Computed values

Compound	Case	Theory	Remark	Result
amorphous SiO2 with 4.1 OH per nm²	etch step (*O)3Si(OH) + HI(g) → (*O)3SiI + H2O(g) (HI replacing OH), at a site where one Si atom starts bonded to O at 1.59, O at 1.61, O at 1.64, O at 1.65 Å, 1.45 nm² cell	ωB97M-V//r2SCAN+rVV10 with a CCSD(T) cluster correction	not checked against measurements; one patch of a glass that a learned potential made; one site of one small amorphous model; the surface is metastable, as it has a lower form	adsorption energy before reaction (negative if bound) -0.27 eV; reaction energy (from the separated reactants to the separated products) 0.76 eV; reaction energy (from the separated reactants to the adsorbed products, before desorption) 0.17 eV; desorption energy of the gaseous product 0.59 eV
dimer-reconstructed Si(100)-(2×1) surface with each dimer atom capped by one H	etch step H2O2(g) → H2O (near the surface, with no covalent bond to it) + O (on a further Si and a further Si), with the surface's Si-Si parted (the first reaction of H2O2 near the Si-Ge back bond of (*Ge)2(*SiH)SiH; Ge in place of two of the site's Si neighbours), in-plane supercell area: 1.18 nm2	r2SCAN+rVV10	not checked against measurements	adsorption energy before reaction (negative if bound) -0.30 eV; reaction energy (from the separated reactants to the product) -4.94 eV